| crystal | symmetry | case | theory | share of the positron within 2 Å of the missing Fe1 [%] |
|---|---|---|---|---|
| Mn2Fe5Al | I4/mmm | vacancy: Fe1 | two-component LDA | 75 |